Computed values

formula; symmetry; system; functional; result; lab value
monoclinic Ta2O5; C2/m, #12; P = 6 GPa; HSE06; "ρ 8.049 g/cm^3; average nearest-neighbor distance ⟨d_NN⟩ 1.905 Å; smallest first-neighbour distance of tantalum 1.885 Å; longest Ta–neighbour distance in the first coordination sphere 2.047 Å; ΔV/V_0 -27.82 %"; Ta2O5 (rhombic) at ambient pressure: density = 8.2 g/cm³
tetragonal MgCo4Zn3; P4/mmm, #123; -; r²SCAN; "ρ 7.535 g/cm^3; average nearest-neighbor distance ⟨d_NN⟩ 2.542 Å; a-axis lattice constant 3.595 Å; c-axis lattice parameter 7.781 Å; mean distance between the cobalt site and the 12 closest atoms 2.613 Å"; -
MgIn2HfN4; P2/m; -; r²SCAN; "ρ 8.557 g/cm^3; average nearest-neighbor distance ⟨d_NN⟩ 2.229 Å; a-axis lattice constant 5.530 Å; cell parameter along the b axis 3.256 Å; c-axis lattice parameter 5.554 Å; lattice angle β of the conventional cell 108.6 degrees"; -
trigonal InGa3N3Sb; P3m1, #156; -; PBEsol; "ρ 6.216 g/cm^3; average nearest-neighbor distance ⟨d_NN⟩ 2.070 Å; a-axis lattice constant 3.258 Å; c-axis lattice parameter 14.18 Å; mean distance between the nitrogen site and the 4 closest atoms 2.019 Å"; -
rhombohedral HgMgTe2; R3m, #160; -; r²SCAN; "ρ 5.758 g/cm^3; average nearest-neighbor distance ⟨d_NN⟩ 2.812 Å; a-axis lattice constant 4.624 Å; c-axis lattice parameter 22.43 Å; mean distance between the tellurium site and the 4 closest atoms 2.823 Å"; -
rhombohedral Pb3HgTe4; R-3m, #166; -; r²SCAN; "ρ 8.349 g/cm^3; average nearest-neighbor distance ⟨d_NN⟩ 3.194 Å; a-axis lattice constant 4.556 Å; c-axis lattice parameter 44.24 Å; mean distance between the mercury site and the 6 closest atoms 3.113 Å"; -
cubic NpCo2; Fd-3m, #227; biaxially strained by +0.75% in the (001) plane; PBEsol; "ρ 15.27 g/cm^3; average nearest-neighbor distance ⟨d_NN⟩ 2.503 Å; smallest first-neighbour distance of neptunium 2.757 Å; longest Np–neighbour distance in the first coordination sphere 2.927 Å; out-of-plane strain normal to (001) -1.846 %"; -
orthorhombic Ga5N2PAs2; Imm2, #44; -; r²SCAN; "ρ 5.402 g/cm^3; average nearest-neighbor distance ⟨d_NN⟩ 2.128 Å; a-axis lattice constant 3.652 Å; cell parameter along the b axis 18.54 Å; c-axis lattice parameter 5.063 Å; mean radius of the first coordination shell around the gallium site 2.152 Å"; -
tetragonal Fe5InAl4; P4/mmm, #123; -; PBEsol; "ρ 6.705 g/cm^3; average nearest-neighbor distance ⟨d_NN⟩ 2.499 Å; a-axis lattice constant 2.842 Å; c-axis lattice parameter 15.39 Å; mean distance between the indium site and the 8 closest atoms 2.772 Å"; -
tetragonal Mn2FeGa; P4/mmm, #123; -; PBEsol; "ρ 8.430 g/cm^3; average nearest-neighbor distance ⟨d_NN⟩ 2.485 Å; a-axis lattice constant 3.815 Å; c-axis lattice parameter 3.187 Å; mean distance between the gallium site and the 12 closest atoms 2.556 Å"; -
rhombohedral Ta4Si3P; R-3m, #166; -; r²SCAN; "ρ 10.43 g/cm^3; average nearest-neighbor distance ⟨d_NN⟩ 2.518 Å; a-axis lattice constant 3.608 Å; c-axis lattice parameter 35.54 Å; mean distance between the silicon site and the 6 closest atoms 2.590 Å"; -
monoclinic CsBiH; C2/m, #12; -; r²SCAN; "ρ 5.068 g/cm^3; average nearest-neighbor distance ⟨d_NN⟩ 2.273 Å; a-axis lattice constant 13.66 Å; cell parameter along the b axis 6.112 Å; c-axis lattice parameter 5.383 Å; lattice angle β of the conventional cell 91.49 degrees"; -
tetragonal NpNi2Ge2; P4/mmm, #123; under uniaxial strain of +1.5% in the [001] direction; PBEsol; "ρ 10.79 g/cm^3; average nearest-neighbor distance ⟨d_NN⟩ 2.472 Å; longest Ni–neighbour distance in the first coordination sphere 2.337 Å"; -
hexagonal Zr2Rh2GaAl; P-6m2, #187; -; r²SCAN; "ρ 8.118 g/cm^3; average nearest-neighbor distance ⟨d_NN⟩ 2.663 Å; a-axis lattice constant 4.490 Å; c-axis lattice parameter 5.682 Å; mean distance between the zirconium site and the 14 closest atoms 2.940 Å"; -
rhombohedral AlB6P7; R3, #146; -; HSE06; "ρ 2.896 g/cm^3; average nearest-neighbor distance ⟨d_NN⟩ 1.984 Å; a-axis lattice constant 8.706 Å; c-axis lattice parameter 8.089 Å; mean radius of the first coordination shell around the phosphorus site 1.977 Å"; -
SbS; P63/mmc; -; r²SCAN; "ρ 5.659 g/cm^3; average nearest-neighbor distance ⟨d_NN⟩ 2.887 Å; a-axis lattice constant 3.613 Å; c-axis lattice parameter 7.987 Å; mean distance between the antimony site and the 6 closest atoms 2.887 Å"; -
cubic Rh7Cd; Fm-3m, #225; -; r²SCAN; "ρ 12.10 g/cm^3; average nearest-neighbor distance ⟨d_NN⟩ 2.724 Å; a-axis lattice constant 7.704 Å; mean distance between the cadmium site and the 12 closest atoms 2.724 Å"; -
double perovskite Ba2FeMoO6; -; biaxially strained by -0.8% in the (110) plane; r²SCAN; "ρ 6.676 g/cm^3; average nearest-neighbor distance ⟨d_NN⟩ 2.137 Å; smallest first-neighbour distance of molybdenum 1.948 Å; longest Mo–neighbour distance in the first coordination sphere 1.953 Å; out-of-plane strain normal to (110) 0.557 %"; -
cubic Fr2KInCl6; Fm-3m, #225; -; HSE06; "ρ 3.943 g/cm^3; average nearest-neighbor distance ⟨d_NN⟩ 2.857 Å; a-axis lattice constant 11.10 Å; mean distance between the indium site and the 6 closest atoms 2.525 Å"; -
cubic NaCrF6; Fm-3m, #225; -; r²SCAN; "ρ 2.418 g/cm^3; average nearest-neighbor distance ⟨d_NN⟩ 1.834 Å; a-axis lattice constant 8.037 Å; mean distance between the chromium site and the 6 closest atoms 1.776 Å"; -
skutterudite EuRu4Sb12; -; -; PBEsol; "ρ 8.413 g/cm^3; average nearest-neighbor distance ⟨d_NN⟩ 2.659 Å; a-axis lattice constant 9.269 Å; mean distance between the europium site and the 12 closest atoms 3.486 Å"; a = 9.282 Å (filled skutterudite)
orthorhombic SrPd6Bi; Cmmm, #65; -; PBEsol; "ρ 11.26 g/cm^3; average nearest-neighbor distance ⟨d_NN⟩ 2.841 Å; a-axis lattice constant 5.802 Å; cell parameter along the b axis 17.49 Å; c-axis lattice parameter 8.152 Å; mean distance between the strontium site and the 12 closest atoms 2.927 Å"; -
orthorhombic Ti2RhNiAg2Al2; F222, #22; -; r²SCAN; "ρ 7.227 g/cm^3; average nearest-neighbor distance ⟨d_NN⟩ 2.556 Å; a-axis lattice constant 8.611 Å; cell parameter along the b axis 8.846 Å; c-axis lattice parameter 12.72 Å"; -
trigonal Sn2NiF6; P-3, #147; spins antiparallel between neighbouring (10-10) planes; r2SCAN+rVV10; "ρ 5.480 g/cm^3; average nearest-neighbor distance ⟨d_NN⟩ 2.079 Å"; -
monoclinic W2AlInS8; Cm, #8; -; r²SCAN; "ρ 5.260 g/cm^3; average nearest-neighbor distance ⟨d_NN⟩ 2.350 Å; a-axis lattice constant 11.32 Å; cell parameter along the b axis 6.913 Å; c-axis lattice parameter 6.242 Å; lattice angle β of the conventional cell 97.97 degrees"; -
monoclinic Ca2Ag2Bi2Se3S3; Pm, #6; -; r²SCAN; "ρ 5.582 g/cm^3; average nearest-neighbor distance ⟨d_NN⟩ 2.695 Å; a-axis lattice constant 7.255 Å; cell parameter along the b axis 4.139 Å; c-axis lattice parameter 10.63 Å; lattice angle β of the conventional cell 102.6 degrees"; -
Mn4FeRu3Ni4In4; P-43m; -; r²SCAN; "ρ 9.194 g/cm^3; average nearest-neighbor distance ⟨d_NN⟩ 2.637 Å; a-axis lattice constant 6.126 Å; mean distance between the indium site and the 14 closest atoms 2.829 Å"; -
CS2; Cmce; at 1.5 GPa; r2SCAN+D3(BJ); "ρ 1.885 g/cm^3; average nearest-neighbor distance ⟨d_NN⟩ 1.551 Å; shortest interatomic distance involving C 1.551 Å"; CS2 (Cmce) at ambient pressure: density = 1.554 g/cm³
hexagonal Sc3AuGa3Ge2; P-62m, #189; -; r²SCAN; "ρ 7.024 g/cm^3; average nearest-neighbor distance ⟨d_NN⟩ 2.676 Å; a-axis lattice constant 6.787 Å; c-axis lattice parameter 4.067 Å; mean distance between the gold site and the 9 closest atoms 2.704 Å"; -
IrSi2; Fm-3m; -; r²SCAN; "ρ 9.006 g/cm^3; average nearest-neighbor distance ⟨d_NN⟩ 2.459 Å; a-axis lattice constant 5.679 Å; mean distance between the silicon site and the 4 closest atoms 2.459 Å"; -
hexagonal Ti3Ni2Ga3; P-62m, #189; -; r²SCAN; "ρ 6.761 g/cm^3; average nearest-neighbor distance ⟨d_NN⟩ 2.536 Å; a-axis lattice constant 6.602 Å; c-axis lattice parameter 3.059 Å; mean distance between the nickel site and the 11 closest atoms 2.629 Å"; -
tetragonal Y4O4IBr3; I4mm, #107; -; rev-vdW-DF2; "ρ 5.103 g/cm^3; average nearest-neighbor distance ⟨d_NN⟩ 2.557 Å; a-axis lattice constant 5.448 Å; c-axis lattice parameter 17.24 Å; mean distance between the yttrium site and the 4 closest atoms 2.229 Å"; -